At the RPBE//rev-vdW-DF2 level, the reaction Ir(cyclo[CCH2CH2CHCHCH2CH2CH])(EtCp)* → Ir(EtCp)* + cyclo[CCH2CH2CHCHCH2CH2CH]* on Ir(211) (remark: the barrier may be far too high, as the path may not begin at the reactant's lowest pose; only an estimate, as no saddle converged) shows an Ea from the adsorbed reactant of 1.44 eV. According to transition-state theory on r²SCAN+rVV10, the reaction O-H* + Ru(tmm)(CO)3 → O-Ru(CO)3(tmm·H)* (Ru(tmm)(CO)3 = tricarbonyl(trimethylenemethane)ruthenium) at a full inhibitor layer of acetic acid (bound by AcOH + OH* → C2H3O2* + H2O; 4.5 per nm²), less one molecule per cell, on hydroxylated monoclinic ZrO2(-111), with 4.5 bridging OH per nm² (1.33 nm² cell, gas at 10 Pa) (remark: not checked against measurements; the product can fall back, so it assumes a further step that takes 1 s; with estimated vibrations) has a log10 of the net turnover frequency in s⁻¹ at 150 °C, neglecting competing reactions of -15.1, a log10 of the net turnover frequency in s⁻¹ at 250 °C, neglecting competing reactions of -14.8 and a log10 of the net turnover frequency in s⁻¹ at 350 °C, neglecting competing reactions of -14.6. According to HSE06 at r²SCAN's lattice, Ti on Si's site next to interstitial H in β-Si3N4 (P63/m) (charge -1, Cs symmetry, local vibrational mode: the highest of 8, mainly a stretch of Ti-H) has a harmonic wavenumber of 1736 cm⁻¹. According to r²SCAN+rVV10, W(NtBu)2(NMe2)2 adsorbed on amorphous Al2O3 with 7.2 OH per nm² (coverage 0.45 per nm², intact) (remark: one small patch, and a learned potential made the glass; the surface is metastable, as it has a lower form; at best metastable, as a reacted form is lower in r2SCAN+rVV10) has a shortest W(adsorbate)-O(surface) bond length of 2.39 angstrom, a shortest N(adsorbate)-Al(surface) bond length of 1.98 angstrom, a minimum H-bond length, surface O-H···N (H···acceptor distance) of 2.13 angstrom, a largest Δd(W-N) on adsorption of 0.252 angstrom, a largest Δd(C-N) on adsorption of 0.034 angstrom and a largest Δd(C-H) on adsorption of -0.012 angstrom. At the DFT (LDA) level, P42/nmc Hf0.5Zr0.5O2 containing 6.25 cation% La, compensating O vacancies on 1.56% and further uncompensated O vacancies on 3.12% of the O sites (stress-free, Hf15Zr15La2O61 SQS supercell, one configuration) (remark: not checked against measurements; the tetragonal cell is distorted, and is tetragonal only on average) shows an average ion-clamped dielectric constant ε∞ of 5.92. At the ωB97M-V//ωB97X-D3(BJ) level, the gas-phase dissociative ionization e⁻ + FeCpCl(CO)2 → FeCp(CO)2⁺ + Cl + 2 e⁻ (remark: not checked against measurements) shows a thermochemical threshold at 0 K of 9.90 eV. According to r²SCAN+rVV10, W(CO)6 on bare TiN(111) (Ti termination) (associative (non-dissociative) adsorption at 1.08 nm⁻²) (remark: this method missed its lab check; the slab's magnetism is unchecked; the slab's magnetism is probably much exaggerated) has an electronic adsorption energy ΔE_ads, exothermic negative of -10.03 eV. At the DFT-PBEsol level, lanthanum ruthenium germanide (LaRuGe) (P4/nmm, No. 129) (r2SCAN lattice parameters and atomic positions) shows a ballistic conductance per unit area across the (001) plane of 0.503 ×10¹⁵ S/m², a ballistic conductance per unit area across the (100) plane of 0.424 ×10¹⁵ S/m², a ballistic conductance per unit area across the (110) plane of 0.432 ×10¹⁵ S/m², a ballistic conductance per unit area across the (101) plane of 0.477 ×10¹⁵ S/m² and a ballistic conductance per unit area across the (111) plane of 0.455 ×10¹⁵ S/m².